| formula | symmetry | system | theory | remark | result |
|---|---|---|---|---|---|
| tetragonal BaPt2S3 | P4_12_12, #92 | electrons | r2SCAN with spin–orbit coupling | The undoped crystal's own electrons and holes change the coefficient by 10 μV/K or more up to 10¹⁸ per cm³ at 900 K, and the second set's often at heavier doping and lower temperature too. Those values hang on the gap, and on giving electrons and holes the same relaxation time. r2SCAN usually makes a gap too narrow. HSE06 gives these bands a gap of 2.06 eV | peak thermoelectric power factor per relaxation time at 300 K 21 ×10¹⁰ W/(m K² s); peak thermoelectric power factor per relaxation time at 600 K 37 ×10¹⁰ W/(m K² s); peak thermoelectric power factor per relaxation time at 900 K 44 ×10¹⁰ W/(m K² s) |
| orthorhombic K2SrCdSb2 | Pmc2_1, #26 | holes | r2SCAN with spin–orbit coupling | The undoped crystal's own electrons and holes change the coefficient by 10 μV/K or more up to 10¹⁸ per cm³ at 600 K and up to 10¹⁹ at 900 K, and the second set's often at heavier doping and lower temperature too. Those values hang on the gap, and on giving electrons and holes the same relaxation time. r2SCAN usually makes a gap too narrow. HSE06 gives these bands a gap of 0.73 eV | peak thermoelectric power factor per relaxation time at 300 K 4.1 ×10¹⁰ W/(m K² s); peak thermoelectric power factor per relaxation time at 600 K 10 ×10¹⁰ W/(m K² s); peak thermoelectric power factor per relaxation time at 900 K 16 ×10¹⁰ W/(m K² s) |
| PtSeS | P3m1 | holes | r2SCAN with spin–orbit coupling | The undoped crystal's own electrons and holes change the coefficient by 10 μV/K or more up to 10¹⁸ per cm³ at 300 K, up to 10¹⁹ at 600 K and up to 10²⁰ at 900 K, and the second set's often at heavier doping and lower temperature too. Those values, of which some even have their sign reversed, hang on the gap, and on giving electrons and holes the same relaxation time. r2SCAN usually makes a gap too narrow. HSE06 gives these bands a gap of 0.58 eV | maximum S²σ/τ at 300 K for abs(S) ≥ 100 μV/K 11 ×10¹⁰ W/(m K² s) |
| Au3P11 | Cm | holes | r2SCAN with spin–orbit coupling | The undoped crystal's own electrons and holes change the coefficient by 10 μV/K or more up to 10¹⁸ per cm³ at 900 K, and the second set's often at heavier doping and lower temperature too. Those values hang on the gap, and on giving electrons and holes the same relaxation time. r2SCAN usually makes a gap too narrow. HSE06 gives these bands a gap of 1.06 eV | maximum S²σ/τ at 300 K for abs(S) ≥ 100 μV/K 2.8 ×10¹⁰ W/(m K² s); maximum S²σ/τ at 600 K for abs(S) ≥ 100 μV/K 7.1 ×10¹⁰ W/(m K² s); maximum S²σ/τ at 900 K for abs(S) ≥ 100 μV/K 15 ×10¹⁰ W/(m K² s) |